Ba$_3$Sc$_2$F$_{12}$ (space group P4/mbm, no. 127) was studied in HSE06, where its calculated band gap equals 8.61 eV.
TiTaO4 (space group P-421m) was studied in HSE06, where its calculated band gap equals 2.08 eV.
the NaAl(CN$_2$)$_2$ (010) surface (space group Pbcn, no. 60) was studied in r2SCAN, where its surface energy equals 0.62 J/m2.
As measured, Al2O3 (phase not stated) has a band gap of 8.8 eV. Al2O3 (space group C2/m) was studied in HSE06, where its calculated band gap equals 5.77 eV.
Zr$_3$O$_3$N$_2$ (space group Cmcm, no. 63) was studied in HSE06, where its volume equals 14.2 Å³/atom.
Within r²SCAN+DMFT at 600 K with a fixed double counting, Hf$_2$Fe$_3$Co (space group P6$_3$/mmc, no. 194) (double counting: fixed, bands: r2scan, kelvin: 600) is found to have a resistivity's change with a tenth of the assumed scattering rate of 21 % and a paramagnet's electronic thermal conductivity at 600 K by DMFT of 12.9 W/(m K).
BaSr$_2$As$_2$O$_8$ (space group R$\bar{3}$, no. 148) (temperature: 300) was studied in Boltzmann equation in PET-MAD, on a structure that the potential relaxed and DFT didn't, where its mean lattice thermal conductivity at 300 K by the Boltzmann equation in a learned potential equals 1.96 W/(m K), its lattice thermal conductivity in its best direction at 300 K by the Boltzmann equation in a learned potential equals 2.50 W/(m K), its lattice thermal conductivity in its worst direction at 300 K by the Boltzmann equation in a learned potential equals 1.69 W/(m K), its ratio of the best direction's lattice thermal conductivity to the worst's at 300 K by the Boltzmann equation in a learned potential equals 1.49, its mean lattice thermal conductivity with one isotope of each element at 300 K by the Boltzmann equation in a learned potential equals 1.96 W/(m K) and its mean width of the phonons, as a share of their frequency, at 300 K by the Boltzmann equation in a learned potential equals 3.34 %.
Within HSE06, Li$_6$C$_3$Cl$_2$ (space group P2$_1$/c, no. 14) is found to have a calculated least direct gap of 3.35 eV, a density of 1.74 g/cm³ and an energy above competing phases of 58 meV/atom.